Computed values

At the LAK on r2SCAN geometries level, an O atom (bonded to 2 In and 1 Ga at 1.85 to 2.10 Å) in amorphous form of InGaZnO4 (no defects, quench #2) (remark: such values missed their lab check; a learned potential made the glass) shows a nuclear quadrupole coupling constant C_Q of ¹⁷O of 5.07 MHz.